Calculated properties

B3LYP gives Y2VAsO8 [I-4m2] a calculated band gap of 5.40 eV.

DFT-r2SCAN predicts that In₆NP₃As₂ [Cm, No. 8] (remark: doubtful: it includes the strain energy of another functional's geometry) has a formation energy of -0.23 eV per atom.

DFT-PBEsol gives a (101)-oriented surface of Ba₃Mg₂ [P4/mmm, No. 123] (12.6 Å thick film) a density of states within about 0.2 eV of the Fermi level of 1.275 states/eV per atom.

HISS gives a (010)-oriented surface of Mg₂Cd₃S₂Se₃ [Cm, No. 8] (8.4 Å thick film) an electron affinity of 3.62 eV.

PBEsol+DMFT predicts that CaFe₂SiP [I4mm, No. 107] has a largest lasting moment of a d shell in the paramagnet of 0.318 μB and a largest instantaneous moment of a d shell of 1.681 μB.

DFT-r2SCAN gives Pt₂Ni₃ [I4/mmm, No. 139] a volume of 12.6 Å³ per atom.

BEEF-vdW gives the (010) surface of BaLaCuS3 [P21/m] (4.1 Å film) (remark: doubtful: it includes the strain energy of another functional's geometry) a surface energy of 0.59 J/m².

SCAN+rVV10 gives the (010) surface of Sn6SSe5 [C2/m] (18.9 Å film) (remark: doubtful: it includes the strain energy of another functional's geometry) a surface energy of 0.38 J/m².

DFT-r2SCAN predicts that the (010) surface of CuNiSbS3 [P212121] (7.4 Å film) has an ionization potential of 5.35 eV.

DFT-r2SCAN predicts that a neutral Cr vacancy (site 3 of 5) in Ta2NbCr5N4 [P4mm] (48-atom cell, from the pure elements) (remark: doubtful: it includes the strain energy of another functional's geometry) has a formation energy of 2.54 eV.

SOGGA11 gives MgRh₄Zn₃ [R-3m, No. 166] a density of states within about 0.4 eV of the Fermi level of 0.860 states/eV per atom.

DFT-PBEsol predicts that Y₃CuAl₃Ge₂ [P-62m, No. 189] has an elastic constant C33 of 170.5 GPa, an elastic constant C44 of 84.06 GPa, a Poisson's ratio (Hill average) of 0.233, a longitudinal speed of sound in a polycrystal of 5.591 km/s, a transverse speed of sound in a polycrystal of 3.298 km/s and an elastic Debye temperature of 406.6 K.

PET-OMat-S (machine-learned potential) predicts that Zr₆FeAs₂ [P-62m, No. 189] has a formation energy of -0.70 eV per atom.

DFT (LDA) predicts that MnNi₄Si₄Ge₂ [C2, No. 5] (remark: doubtful: it includes the strain energy of another functional's geometry) has an energy of mixing from MnNi4Ge6 and MnNi4Si6 in the I-42m structure of 8.577 meV/atom.

DFT-r2SCAN predicts that a neutral missing tellurium atom (v_Te) (site 2 of 7) in Cd₃Zn₄Te₇ [P1, No. 1] (calculated in a cell of 42 atoms) has a mean outward shift of the defect site's first shell of neighbours of -0.132 Å and a largest shift of a host atom of 0.963 Å.

DFT-HSE06 gives a (100)-oriented surface of SrMgHfPt₂ [I-4m2, No. 119] (4.3 Å thick film) (remark: doubtful: it includes the strain energy of another functional's geometry) a surface energy of 1.12 J/m².

DFT-PBEsol predicts that the (0001) surface of NiGeO3 [R-3] (9.1 Å film) has an electron affinity of 4.64 eV.

DFT-PBEsol gives a neutral platinum-on-aluminum antisite (Pt_Al) (next to 4 Pt and 3 Ru) in Ru₃Pt₄NiAl₄ [Cm, No. 8] (calculated in a cell of 36 atoms) a density of states within about 0.4 eV of the Fermi level of 0.726 states/eV per atom.

DFT-r2SCAN gives CdCoC₂O₆ [R-3, No. 148] a lattice constant a of 4.796 Å and a lattice constant c of 15.55 Å.

r2SCAN+D3(BJ) gives an antimony substitutional on selenium (Sb_Se) (site 2 of 3) in PdNb₂Se₆ [C2/m, No. 12] (1/30 substitution) a density of states within about 0.4 eV of the Fermi level of 0.240 states/eV per atom.

DFT-PBEsol predicts that an iridium substitutional on ruthenium (Ir_Ru) in Y₃RuO₇ [C222₁, No. 20] (1/4 substitution) (remark: not the ground state; doubtful: the cells may be in different spin or electronic states, so their differences needn't come from the stated change) has a net spin moment of the cell of 7 μB.

DFT-PBEsol gives an indium substitutional on tin (In_Sn) (site 2 of 3) in La₂Pd₃TiSn₄ [C222, No. 21] (1/12 substitution) a substitution energy of 0.22 eV.

DFT-PBEsol gives a (100)-oriented surface of LaFeGe₃ [I4mm, No. 107] (4.3 Å thick film) a work function of 4.05 eV.

DFT-r2SCAN predicts that FeNbGe2 [P4/nmm] has a density of states within about 0.4 eV of the Fermi level of 0.372 states/eV per atom, a spin polarisation near the Fermi level of -34.00 % and a largest spin moment on one atom of 2.873 μB.

MS-PBEl predicts that Sr₂CuS₂O [Immm, No. 71] has a density of states within about 0.4 eV of the Fermi level of 0.134 states/eV per atom.

OFR2 gives TaNbO₅ [Cm, No. 8] (remark: doubtful: it relaxed to a cell whose proportions differ from the given one's by over 8%) an energy of mixing from Ta2O5 and Nb2O5 in the C2/m structure of 1.513 meV/atom.

DFT-r2SCAN gives MnGa3 [P42/mnm] (remark: without LO-TO splitting) a highest zone-center phonon frequency of 349 cm⁻¹.

DFT-PBEsol predicts that LaSeO3F [P-1] has a mean electron effective mass of 2.73 electron masses.

HISS predicts that a (11-20)-oriented surface of Pb₂CdSnTe₄ [R3m, No. 160] (8.9 Å thick film) has a calculated smallest direct gap of 1.361 eV.

DFT (LDA) gives BiNiF₆ [R-3, No. 148] a density of states within about 0.4 eV of the Fermi level of 0.598 states/eV per atom and a largest spin moment on one atom of 1.456 μB.

TM predicts that a (11-20)-oriented surface of TiPo [P6₃/mmc, No. 194] (7.4 Å thick film) has a density of states within about 0.4 eV of the Fermi level of 1.035 states/eV per atom.

EV93 predicts that a (010)-oriented surface of Zr₂NiSi₂ [C2/m, No. 12] (3.9 Å thick film) has a density of states within about 0.2 eV of the Fermi level of 0.705 states/eV per atom.